Computed values

Within r²SCAN, the H interstitial in 4H-silicon carbide (P63mc) (4H polytype, charge -1, C3v symmetry) is found to have a mean distance from H to 4 Si neighbours (for the defect's H, 96-site cell, one k-point) of 1.809 Å and a net spin moment of 0 μB.